DFT results

Ta2O5 (110)–Pt (001) interface
functional: r²SCAN+rVV10
remark: this method failed a lab check: a work of adhesion's change between two substrates
separation work: 1.18 J m-2
work of adhesion (capped at twice the metal surface energy): 1.18 J m-2
contact angle: 122 degrees

P-3m1 ZrTe2 (0001) on a Fm-3m Cu (100) substrate, coincidence cell 3
functional: r²SCAN+rVV10
ideal work of separation (W_sep): 1.15 J m-2
minimum interfacial distance: 2.52 Å
Φ(ZrTe2) − Φ(Cu): 0.381 eV

R-3m KDyS2 (10-14) on a Pnma Sb2Se3 (101) substrate
functional: r²SCAN+rVV10
ideal work of separation (W_sep): 0.396 J m-2
minimum interfacial distance: 2.80 Å
potential step due to the interface dipole: -0.636 eV

F-43m AlSb (110) on a C2/m MnPS3 (001) substrate
functional: r²SCAN+rVV10
ideal work of separation (W_sep): 0.190 J m-2
minimum interfacial distance: 3.72 Å
potential step due to the interface dipole: 0.0309 eV

Fd-3m TiW(100) [bcc (100)] on I4/mcm Ta2Si(211)
functional: r²SCAN+rVV10
ideal work of separation (W_sep): 4.20 J m-2
minimum interfacial distance: 2.41 Å
Φ(TiW) − Φ(Ta2Si): -0.564 eV

bilayer of RhTeCl
functional: r²SCAN+rVV10
work of adhesion (Wad): 0.293 J m-2
tangential interface stiffness (Kt): 20.6 GPa/nm
spacing between the closest atomic planes of the two layers: 3.06 Å

Fm-3m Pt(100) on Pm-3m TbMg(100)
functional: r²SCAN+rVV10
ideal work of separation (W_sep): 5.04 J m-2
minimum interfacial distance: 2.53 Å
Φ(Pt) − Φ(TbMg): 2.90 eV

Fm-3m Al (110) on a C2/c CaGa4O7 (110) substrate
functional: r²SCAN+rVV10
remark: this method failed a lab check: work of separation
ideal work of separation (W_sep): 1.87 J m-2